Calculated properties

the aqueous conversion of [Co(H2PO4)2(H2O)4]⁺ (octahedral, singlet, ligand bound by 2 phosphoryl O, protonated at phosphoryl O ×4) to [Co(H2PO4)(H3PO4)(OH)(H2O)2]⁺ (trigonal bipyramidal, quintet, ligand bound by 2 phosphoryl O, protonated at phosphoryl O ×5) (balanced by liquid water; ligand, in any protonation state: phosphate) was studied in PBE0-D3(BJ)/SMD//B3LYP-D4 with no outer waters (remark: not checked against measurements), where its change in standard Gibbs free energy at 25 °C equals 2.8 kJ/mol.
the aqueous conversion of [Ru(C2H7NO)(OH)(H2O)4]⁺ (octahedral, singlet, ligand bound by 1 amine N, protonated at alcohol O) to [Ru(C2H6NO)(H2O)4]⁺ (octahedral, singlet, ligand bound by 1 alcohol O and 1 amine N) (balanced by liquid water; ligand, in any protonation state: ethanolamine) was studied in PBE0-D3(BJ)/SMD//B3LYP-D4 with no outer waters (remark: not checked against measurements), where its change in standard Gibbs free energy at 25 °C equals -6.5 kJ/mol.
the aqueous conversion of [Ce(C3H6NO2)(H2O)6]²⁺ (distorted dodecahedral, doublet, ligand bound by 2 carboxyl O) to [Ce(C3H6NO2)(H2O)6]²⁺ (capped trigonal prismatic, doublet, ligand bound by 1 carboxyl O) (ligand, in any protonation state: β-alaninate) was studied in ωB97M-V/SMD//B3LYP-D4 with no outer waters (remark: not checked against measurements), where its change in standard Gibbs free energy at 25 °C equals 9.5 kJ/mol.
Within PBE0-D3(BJ)/SMD//B3LYP-D4 with no outer waters, the aqueous conversion of [Mn(H3SiO4)(OH)(H2O)4] (octahedral, sextet, ligand bound by 1 O, protonated at O ×3) to [Mn(H3SiO4)(OH)(H2O)2] (tetrahedral, sextet, ligand bound by 1 O, protonated at O ×3) (balanced by liquid water; ligand, in any protonation state: silicate) (remark: not checked against measurements) is found to have a change in standard Gibbs free energy at 25 °C of 6.0 kJ/mol.
the aqueous conversion of [Pb(HPO4)(H2O)4] (roughly square pyramidal, singlet, ligand bound by 1 phosphoryl O, protonated at phosphoryl O) to [Pb(HPO4)(H2O)2] (trigonal pyramidal, singlet, ligand bound by 1 phosphoryl O, protonated at phosphoryl O) (balanced by liquid water; ligand, in any protonation state: phosphate) was studied in LC-ωPBE-D3(BJ)/SMD//B3LYP-D4 with no outer waters (remark: not checked against measurements), where its change in standard Gibbs free energy at 25 °C equals -24.5 kJ/mol.
the aqueous conversion of [HfF4(H2O)4] (dodecahedral, singlet) to [HfF4(H2O)2] (octahedral, singlet) (water gained or lost referenced to the liquid) was studied in ωB97M-V/SMD//B3LYP-D4 with 12 explicit outer waters and a learned potential's vibrations (remark: not checked against measurements; unsure by about 10 kJ/mol), where its change in standard Gibbs free energy at 25 °C equals 8.0 kJ/mol.
the aqueous conversion of [Cu(C10H13N2O8)]⁻ (octahedral, doublet, ligand bound by 2 amine N and 4 carboxyl O, protonated at carboxyl O) to [Cu(C10H13N2O8)(H2O)]⁻ (octahedral, doublet, ligand bound by 2 amine N and 3 carboxyl O, protonated at carboxyl O) (balanced by liquid water; ligand, in any protonation state: ethylenediaminetetraacetate) was studied in ωB97M-V/SMD//B3LYP-D4 with 12 explicit outer waters and a learned potential's vibrations (remark: not checked against measurements; unsure by about 10 kJ/mol), where its change in standard Gibbs free energy at 25 °C equals 13.0 kJ/mol.
the aqueous conversion of [Zn(C5H7NO4)(H2O)4] (octahedral, singlet, ligand bound by 1 amine N and 1 carboxyl O) to [Zn(C5H7NO4)(H2O)3] (trigonal bipyramidal, singlet, ligand bound by 1 amine N and 1 carboxyl O) (balanced by liquid water; ligand, in any protonation state: L-glutamate) was studied in ωB97M-V/SMD//B3LYP-D4 with 12 explicit outer waters and a learned potential's vibrations (remark: not checked against measurements; unsure by about 10 kJ/mol), where its change in standard Gibbs free energy at 25 °C equals 5.0 kJ/mol.
the aqueous conversion of [Hg(C3H2O4)2(H2O)]²⁻ (distorted seesaw, singlet, ligand bound by 3 carboxyl O) to [Hg(C3H2O4)2]²⁻ (tetrahedral, singlet, ligand bound by 4 carboxyl O) (balanced by liquid water; ligand, in any protonation state: malonate) was studied in ωB97M-V/SMD//B3LYP-D4 with no outer waters (remark: not checked against measurements), where its change in standard Gibbs free energy at 25 °C equals 1.4 kJ/mol.
Within r2SCAN-D4/SMD//B3LYP-D4 with no outer waters, the aqueous conversion of [Ba(H2O)9]²⁺ (tricapped trigonal prismatic, singlet) to [Ba(H2O)8]²⁺ (square antiprismatic, singlet) (balanced by liquid water) (remark: not checked against measurements) is found to have a change in standard Gibbs free energy at 25 °C of 1.4 kJ/mol.
the aqueous conversion of [Ce(C10H12N2O8)(OH)]²⁻ (roughly pentagonal bipyramidal, doublet, ligand bound by 2 amine N and 4 carboxyl O) to [Ce(C10H12N2O8)(OH)(H2O)]²⁻ (dodecahedral, doublet, ligand bound by 2 amine N and 4 carboxyl O) (balanced by liquid water; ligand, in any protonation state: ethylenediaminetetraacetate) was studied in ωB97M-V/SMD//B3LYP-D4 with no outer waters (remark: not checked against measurements), where its change in standard Gibbs free energy at 25 °C equals 10.1 kJ/mol.
the aqueous conversion of [WO(H3SiO4)(OH)2(H2O)2] (distorted octahedral, doublet, ligand bound by 1 O, protonated at O ×3) to [WO(H3SiO4)(OH)2(H2O)] (trigonal bipyramidal, doublet, ligand bound by 1 O, protonated at O ×3) (balanced by liquid water; ligand, in any protonation state: silicate) was studied in LC-ωPBE-D3(BJ)/SMD//B3LYP-D4 with no outer waters (remark: not checked against measurements), where its change in standard Gibbs free energy at 25 °C equals -10.4 kJ/mol.
Within ωB97M-V/SMD//B3LYP-D4 with no outer waters, the aqueous conversion of [Te(C2H3O2)(OH)3(H2O)] (distorted square pyramidal, singlet, ligand bound by 1 carboxyl O) to [TeO(C2H4O2)(OH)2] (seesaw, singlet, ligand bound by 1 carboxyl O, protonated at carboxyl O) (balanced by liquid water; ligand, in any protonation state: acetate) (remark: not checked against measurements) is found to have a change in standard Gibbs free energy at 25 °C of -2.6 kJ/mol.
the aqueous conversion of [Fe(C2H7O7P2)(H2O)5]⁺ (octahedral, quintet, ligand bound by 1 phosphoryl O, protonated at alcohol O and phosphoryl O ×3) to [Fe(C2H7O7P2)(H2O)4]⁺ (octahedral, quintet, ligand bound by 2 phosphoryl O, protonated at alcohol O and phosphoryl O ×3) (balanced by liquid water; ligand, in any protonation state: 1-hydroxyethane-1,1-diphosphonate) was studied in ωB97M-V/SMD//B3LYP-D4 with 12 explicit outer waters and a learned potential's vibrations (remark: not checked against measurements; unsure by about 10 kJ/mol), where its change in standard Gibbs free energy at 25 °C equals 11.0 kJ/mol.
the aqueous conversion of [Sn(C3H2O4)(OH)3(H2O)]⁻ (distorted octahedral, singlet, ligand bound by 2 carboxyl O) to [Sn(C3H2O4)(OH)3]⁻ (trigonal bipyramidal, singlet, ligand bound by 2 carboxyl O) (balanced by liquid water; ligand, in any protonation state: malonate) was studied in ωB97M-V/SMD//B3LYP-D4 with no outer waters (remark: not checked against measurements), where its change in standard Gibbs free energy at 25 °C equals 16.5 kJ/mol.
Within PBE0-D3(BJ)/SMD//B3LYP-D4 with no outer waters, the aqueous conversion of [Ge(C4H5O5)(OH)3] (tetrahedral, singlet, ligand bound by 1 alcohol O, protonated at carboxyl O ×2) to [Ge(C4H4O5)(OH)2(H2O)2] (octahedral, singlet, ligand bound by 1 alcohol O and 1 carboxyl O, protonated at carboxyl O) (balanced by liquid water; ligand, in any protonation state: L-malate) (remark: not checked against measurements) is found to have a change in standard Gibbs free energy at 25 °C of 20.2 kJ/mol.